Computed values

Task: estimate the PBE force theorem result for Co₂FeMn (Fm3̄m) (transition: Curie).
Answer: Weiss constant θ from force-theorem Jij 1590 K, magnon bandwidth from the magnetic force theorem 894 meV and magnon stiffness calculated with the force theorem 513 meV Å²

Q: What does PBE force theorem give for Mn2Co5Sb (I41/amd) (transition: Curie)?
A: The Weiss constant θ from force-theorem Jij is 1169 K, the magnon bandwidth from the magnetic force theorem is 745 meV and the magnon stiffness calculated with the force theorem is 418 meV Å².

Q: What does PBE force theorem give for Cl₆MnNiRb₂ (P4/mmm) (transition: Néel)?
A: The Weiss constant θ from force-theorem Jij is -526 K, the magnon bandwidth from the magnetic force theorem is 308 meV and the spin-wave velocity c from force-theorem calculations is 43.8 km/s.

Q: What does PBE force theorem give for orthorhombic calcium ferrate(IV) (transition: Curie)?
A: The Weiss constant θ from force-theorem Jij is 698 K and the magnon bandwidth from the magnetic force theorem is 245 meV.

Q: What does PBE force theorem give for LiMgMn₆O₈ (Fm3̄m) (transition: Curie)?
A: The Weiss constant θ from force-theorem Jij is -978 K.

Task: estimate the PBE force theorem result for manganese(III) fluoride (R3̄) (transition: Curie).
Answer: Weiss constant θ from force-theorem Jij 289 K, magnon bandwidth from the magnetic force theorem 102 meV and magnon stiffness calculated with the force theorem 46 meV Å²
In the lab, MnF3 (C2/c) shows a Curie-Weiss temperature of 8 K (Curie-Weiss fit above about 50 K, magnetic susceptibility).

Task: estimate the PBE force theorem result for Fe₂MnN (I4/mmm) (transition: Curie).
Answer: Weiss constant θ from force-theorem Jij 527 K, magnon bandwidth from the magnetic force theorem 631 meV and magnon stiffness calculated with the force theorem 1813 meV Å²

Task: estimate the PBE force theorem result for cubic perovskite strontium ferrate(IV) (Pm3̄m) (transition: Curie).
Answer: Weiss constant θ from force-theorem Jij 918 K, magnon bandwidth from the magnetic force theorem 288 meV and magnon stiffness calculated with the force theorem 171 meV Å²

Task: estimate the PBE force theorem result for Heusler TiMnCo2 (Fm-3m) (transition: Curie).
Answer: Weiss constant θ from force-theorem Jij 1000 K, magnon bandwidth from the magnetic force theorem 708 meV and magnon stiffness calculated with the force theorem 477 meV Å²

Q: What does PBE force theorem give for AsMnRh (Pnma) (transition: Curie)?
A: The Weiss constant θ from force-theorem Jij is 717 K, the magnon bandwidth from the magnetic force theorem is 182 meV and the magnon stiffness calculated with the force theorem is 279 meV Å².

Q: What does PBE force theorem give for AsFe₂GeTi₂ (Pmc2₁) (transition: Néel)?
A: The Weiss constant θ from force-theorem Jij is 536 K, the magnon bandwidth from the magnetic force theorem is 300 meV and the spin-wave velocity c from force-theorem calculations is 22.7 km/s.

Q: What does PBE force theorem give for MnRh₂V (Fm3̄m) (transition: Curie)?
A: The Weiss constant θ from force-theorem Jij is 390 K, the magnon bandwidth from the magnetic force theorem is 142 meV and the magnon stiffness calculated with the force theorem is 255 meV Å².